Formula	Symmetry	Method	Optical absorption per unit volume of a small spherical particle in water between 400 and 700 nm [μm²/μm³]	Optical absorption per unit volume of a small spherical particle in water between 700 and 1350 nm [μm²/μm³]
CaAgAu₂Ga	I4̄m2, No. 119	r2SCAN	31	4.3
HoMn2Si2	I4/mmm	r2SCAN	15	5.2
Ca₅Au₄	P2₁/c, No. 14	r2SCAN	49	5.3
Ba₂Pt₂Au	Immm, No. 71	r2SCAN	16	6.1